When CaHf(PO4)2 (Pnma, #62) is calculated with r2SCAN + SOC, the magnitude of the valence-band spin splitting is 0.00 meV, the spin-splitting parameter α of the valence band is 0.00 eV Å, the conduction-band spin splitting Δ_c is 0.00 meV and the spin-splitting parameter α of the conduction band is 0.00 eV Å. When MgSn(SO4)2 (C2/m) is calculated with r2SCAN + SOC, the magnitude of the valence-band spin splitting is 0.00 meV, the spin-splitting parameter α of the valence band is 0.00 eV Å, the conduction-band spin splitting Δ_c is 0.00 meV and the spin-splitting parameter α of the conduction band is 0.00 eV Å. We ran r2SCAN + SOC on C7H8S (P2_1/c, #14) and found that its magnitude of the valence-band spin splitting is 0.00 meV, its spin-splitting parameter α of the valence band is 0.00 eV Å, its conduction-band spin splitting Δ_c is 0.00 meV and its spin-splitting parameter α of the conduction band is 0.00 eV Å. We ran r2SCAN + SOC on Li6AsS5At (P1, #1) and found that its magnitude of the valence-band spin splitting is 1 meV, its spin-splitting parameter α of the valence band is 0.07 eV Å and its conduction-band spin splitting Δ_c is 0.00 meV. When BaCdSb (C2/m, #12) is calculated with r2SCAN + SOC, the magnitude of the valence-band spin splitting is 0.00 meV, the spin-splitting parameter α of the valence band is 0.00 eV Å, the conduction-band spin splitting Δ_c is 0.00 meV and the spin-splitting parameter α of the conduction band is 0.00 eV Å. When SrGeS2 (C2/m, #12) is calculated with r2SCAN + SOC, the magnitude of the valence-band spin splitting is 0.00 meV, the spin-splitting parameter α of the valence band is 0.00 eV Å, the conduction-band spin splitting Δ_c is 0.00 meV and the spin-splitting parameter α of the conduction band is 0.00 eV Å. We ran r2SCAN + SOC on strontium ye'elimite (Sr4Al6O12(SO4)) (I-43m, #217) and found that its magnitude of the valence-band spin splitting is 0.00 meV and its conduction-band spin splitting Δ_c is 0.00 meV. We ran r2SCAN + SOC on C20H12FeN8Pt (P-1, #2) and found that its magnitude of the valence-band spin splitting is 0.00 meV, its spin-splitting parameter α of the valence band is 0.00 eV Å, its conduction-band spin splitting Δ_c is 0.00 meV and its spin-splitting parameter α of the conduction band is 0.00 eV Å. We ran r2SCAN + SOC on CsNaB2Br8 (P-3, #147) and found that its magnitude of the valence-band spin splitting is 0.00 meV, its spin-splitting parameter α of the valence band is 0.00 eV Å, its conduction-band spin splitting Δ_c is 0.00 meV and its spin-splitting parameter α of the conduction band is 0.00 eV Å. We ran r2SCAN + SOC on Ba3Ge2B6O16 (P-1, #2) and found that its magnitude of the valence-band spin splitting is 0.00 meV, its spin-splitting parameter α of the valence band is 0.00 eV Å, its conduction-band spin splitting Δ_c is 0.00 meV and its spin-splitting parameter α of the conduction band is 0.00 eV Å. We ran r2SCAN + SOC on CaS2O3·6H2O (P-1) and found that its magnitude of the valence-band spin splitting is 0.00 meV, its spin-splitting parameter α of the valence band is 0.00 eV Å, its conduction-band spin splitting Δ_c is 0.00 meV and its spin-splitting parameter α of the conduction band is 0.00 eV Å. When CdPa2O6 (Immm, #71) is calculated with r2SCAN + SOC, the magnitude of the valence-band spin splitting is 0.00 meV, the spin-splitting parameter α of the valence band is 0.00 eV Å, the conduction-band spin splitting Δ_c is 0.00 meV and the spin-splitting parameter α of the conduction band is 0.00 eV Å. When Ag3CrO4F (P-43m, #215) is calculated with r2SCAN + SOC, the magnitude of the valence-band spin splitting is 0.00 meV, the spin-splitting parameter α of the valence band is 0.05 eV Å and the conduction-band spin splitting Δ_c is 0.00 meV. We ran r2SCAN + SOC on LaGeN2 (C2/c, #15) and found that its magnitude of the valence-band spin splitting is 0.00 meV, its spin-splitting parameter α of the valence band is 0.00 eV Å, its conduction-band spin splitting Δ_c is 0.00 meV and its spin-splitting parameter α of the conduction band is 0.00 eV Å. We ran r2SCAN + SOC on ordered RbBr0.25Cl0.75 (Cmmm, #65) and found that its magnitude of the valence-band spin splitting is 0.00 meV, its spin-splitting parameter α of the valence band is 0.00 eV Å, its conduction-band spin splitting Δ_c is 0.00 meV and its spin-splitting parameter α of the conduction band is 0.00 eV Å. When SnS2O6F2 (P2_1/c, #14) is calculated with r2SCAN + SOC, the magnitude of the valence-band spin splitting is 0.00 meV, the spin-splitting parameter α of the valence band is 0.00 eV Å, the conduction-band spin splitting Δ_c is 0.00 meV and the spin-splitting parameter α of the conduction band is 0.00 eV Å. We ran r2SCAN + SOC on C16H22N8O (C2, #5) and found that its magnitude of the valence-band spin splitting is 0.00 meV and its conduction-band spin splitting Δ_c is 0.00 meV. We ran r2SCAN + SOC on AgMgPO4 (I-4, #82) and found that its magnitude of the valence-band spin splitting is 35 meV and its conduction-band spin splitting Δ_c is 0.00 meV. When C15H10BF2NO (P-1, #2) is calculated with r2SCAN + SOC, the magnitude of the valence-band spin splitting is 0.00 meV, the spin-splitting parameter α of the valence band is 0.00 eV Å, the conduction-band spin splitting Δ_c is 0.00 meV and the spin-splitting parameter α of the conduction band is 0.00 eV Å. We ran r2SCAN + SOC on ZrIBr (P2_1/m, #11) and found that its magnitude of the valence-band spin splitting is 0.00 meV, its spin-splitting parameter α of the valence band is 0.00 eV Å, its conduction-band spin splitting Δ_c is 0.00 meV and its spin-splitting parameter α of the conduction band is 0.00 eV Å. We ran r2SCAN + SOC on zinc arsenate (Zn3(AsO4)2) (P2_1/c, #14) and found that its magnitude of the valence-band spin splitting is 0.00 meV, its spin-splitting parameter α of the valence band is 0.00 eV Å, its conduction-band spin splitting Δ_c is 0.00 meV and its spin-splitting parameter α of the conduction band is 0.00 eV Å. When Al2GeCl8 (C2/m, #12) is calculated with r2SCAN + SOC, the magnitude of the valence-band spin splitting is 0.00 meV, the spin-splitting parameter α of the valence band is 0.00 eV Å, the conduction-band spin splitting Δ_c is 0.00 meV and the spin-splitting parameter α of the conduction band is 0.00 eV Å. We ran r2SCAN + SOC on CsNaSi2O5 (Pna2_1, #33) and found that its magnitude of the valence-band spin splitting is 0.00 meV and its conduction-band spin splitting Δ_c is 0.00 meV. We ran r2SCAN + SOC on C5H5AgO4 (P2_1, #4) and found that its magnitude of the valence-band spin splitting is 0.00 meV and its conduction-band spin splitting Δ_c is 0.00 meV.